{"compound": "Cu2SSe", "space_group": "P-6m2, no. 187", "method": "MACE-MPA-0 (machine-learned potential)", "remark": "doubtful: it relaxed to a cell whose proportions differ from the given one's by over 8%", "lowest optical phonon frequency at Γ (imaginary shown as negative) [1/cm]": 74.72}
{"compound": "ZrWHfC3", "space_group": "P3m1", "method": "PET-OMAD-S (machine-learned potential)", "lowest optical phonon frequency at Γ (imaginary shown as negative) [1/cm]": 104.3}
{"compound": "AuLi2P", "space_group": "P63/mmc, no. 194", "system": "+1.2% biaxial strain parallel to (0001)", "method": "PBEsol", "lowest optical phonon frequency at Γ (imaginary shown as negative) [1/cm]": 30.56}
{"compound": "VFe5Co4", "space_group": "P4/mmm", "method": "PET-OMat-S (machine-learned potential)", "lowest optical phonon frequency at Γ (imaginary shown as negative) [1/cm]": 81.98}
{"compound": "SnI2", "system": "sheet", "method": "PET-OMat-S (machine-learned potential)", "lowest optical phonon frequency at Γ (imaginary shown as negative) [1/cm]": 55.04}
{"compound": "AlBNAs", "space_group": "R3m, no. 160", "system": "(0001) in-plane biaxial strain of -2.25%, no out-of-plane cell relaxation", "method": "PBEsol", "lowest optical phonon frequency at Γ (imaginary shown as negative) [1/cm]": 150.4}
{"compound": "As2Te3", "space_group": "C2/m, no. 12", "method": "PBE+D3(BJ)", "lowest optical phonon frequency at Γ (imaginary shown as negative) [1/cm]": 47.30}
{"compound": "Ni2W", "space_group": "I4/mmm, no. 139", "method": "PET-OMat-S (machine-learned potential)", "lowest optical phonon frequency at Γ (imaginary shown as negative) [1/cm]": 167.0}
{"compound": "Cd2PbSSe2", "space_group": "P-3m1, no. 164", "method": "WC", "lowest optical phonon frequency at Γ (imaginary shown as negative) [1/cm]": 62.49}
{"compound": "ReTe2", "system": "2D slab", "method": "PBEsol", "lowest optical phonon frequency at Γ (imaginary shown as negative) [1/cm]": 124.9}
{"compound": "ZnCd3S3Se", "space_group": "R3m, no. 160", "system": "+1.6% biaxial strain parallel to (10-10)", "method": "PBEsol", "lowest optical phonon frequency at Γ (imaginary shown as negative) [1/cm]": 50.83}
{"compound": "Ti2PbBaO6", "space_group": "P4/mmm, no. 123", "method": "PBEsol", "lowest optical phonon frequency at Γ (imaginary shown as negative) [1/cm]": -147.5, "ε∞ (isotropic average)": 7.540, "directionally averaged long-wavelength refractive index": 2.746}